monoclinic Ni4GeSi3 (Pm, no. 6) by DFT (LDA) => mean density of states in a window of roughly ±0.4 eV centred on E_F 0.273 states/eV per atom
Si4C3Ge (Pmm2), Ga substituting for Si (next to 2 C), 1 in 16 by DFT-r2SCAN => mean density of states in a window of roughly ±0.4 eV centred on E_F 0.070 states/eV per atom
hexagonal MnBe2 (P63/mmc, no. 194), neutral V_Be (site 1 of 2), periodic cell with 36 atoms by rVV10 => mean density of states in a window of roughly ±0.4 eV centred on E_F 0.646 states/eV per atom
monoclinic Mo5W3 (C2/m, no. 12), neutral Mo_W (next to 4 Mo and 4 W), periodic cell with 32 atoms by DFT-PBEsol => mean density of states in a window of roughly ±0.4 eV centred on E_F 0.588 states/eV per atom
rhombohedral B5N3As2 (R3m, no. 160), Sn_As (site 2 of 2), with 25% tin by GFN1-xTB (tight binding) => mean density of states in a window of roughly ±0.4 eV centred on E_F 0.150 states/eV per atom
WP (I41md) by revTPSS => mean density of states in a window of roughly ±0.4 eV centred on E_F 0.495 states/eV per atom
A15 PbNb3, Ga_Pb, 1 out of 8 by DFT-r2SCAN => mean density of states in a window of roughly ±0.4 eV centred on E_F 1.082 states/eV per atom
Heusler TiRu2Al (Fm-3m), neutral Ru vacancy, 32-atom cell by DFT-r2SCAN (remark: doubtful) => mean density of states in a window of roughly ±0.4 eV centred on E_F 0.677 states/eV per atom
orthorhombic WTaC2 (Pmm2, no. 25) by DFT-r2SCAN => mean density of states in a window of roughly ±0.4 eV centred on E_F 0.531 states/eV per atom
tetragonal Al2Mg (I4/mmm, no. 139) by DFT-PBEsol => mean density of states in a window of roughly ±0.4 eV centred on E_F 0.414 states/eV per atom
NbWS2Se2 (P-6m2), Br substituting for S, 1 in 8 by DFT (LDA) => mean density of states in a window of roughly ±0.4 eV centred on E_F 0.449 states/eV per atom
cubic PbGe (F-43m, no. 216), neutral Pb_Ge, periodic cell with 32 atoms by DFT-PBE => mean density of states in a window of roughly ±0.4 eV centred on E_F 0.183 states/eV per atom
alpha-Zr (P63/mmc, no. 194), neutral H_i, periodic cell with 36 atoms by DFT-PBEsol => mean density of states in a window of roughly ±0.4 eV centred on E_F 1.092 states/eV per atom
tetragonal CsO2 (I4/mmm, no. 139), neutral O_i, 24-atom supercell at -2% (001) epitaxial strain by r2SCAN+SOC => mean density of states in a window of roughly ±0.4 eV centred on E_F 1.169 states/eV per atom
rhombohedral PdFe (R-3m, no. 166), Mn_Fe, 1 out of 16 by DFT-PBEsol => mean density of states in a window of roughly ±0.4 eV centred on E_F 0.950 states/eV per atom, spin polarization ratio near the Fermi energy -58.87 %, total magnetization of the cell 51.02 Bohr magnetons, maximum local spin moment 3.519 Bohr magnetons
rhombohedral VZr4C5 (R-3m, no. 166), B_C (site 2 of 3), with 6.67% boron by DFT-PBEsol => mean density of states in a window of roughly ±0.4 eV centred on E_F 0.325 states/eV per atom
tetragonal Pb2SnLa (P4/mmm, no. 123) by DFT-PBEsol (remark: doubtful: the average over energy may be far from the value at the Fermi level itself, and can even change the other way) => mean density of states in a window of roughly ±0.4 eV centred on E_F 0.624 states/eV per atom
hexagonal Ge3C (P63mc, no. 186) by GFN1-xTB (tight binding) => mean density of states in a window of roughly ±0.4 eV centred on E_F 0.140 states/eV per atom
TiCoSi (P-62m) by DFT-PBE => mean density of states in a window of roughly ±0.4 eV centred on E_F 0.700 states/eV per atom
zeta-Nb4C3, B_C (site 2 of 2), 1 out of 12 by DFT-PBEsol => mean density of states in a window of roughly ±0.4 eV centred on E_F 0.391 states/eV per atom
Ti4HfRuC2N4 (C2) by DFT-PBEsol (remark: doubtful: it relaxed to a cell whose proportions differ from the given one's by over 8%) => mean density of states in a window of roughly ±0.4 eV centred on E_F 0.510 states/eV per atom, alloy formation enthalpy from the Imm2 parent compounds Ti2HfCN2 and Ti2RuCN2 42.97 meV per atom
orthorhombic HfGeSi (F222, no. 22) by DFT-PBEsol => mean density of states in a window of roughly ±0.4 eV centred on E_F 0.314 states/eV per atom
CaZn2AsBi (P3m1) by PW91 => mean density of states in a window of roughly ±0.4 eV centred on E_F 0.101 states/eV per atom
orthorhombic GaLi2 (Cmcm, no. 63), Ge_Ga, 1 out of 12 by vdW-DF2 => mean density of states in a window of roughly ±0.4 eV centred on E_F 0.226 states/eV per atom